DFT results

Calculations on trigonal Ga3PAsSb (space group P3m1) with r²SCAN yield a minimum optical phonon frequency ω_min at the Γ point (imaginary modes negative) of 50.58 1/cm.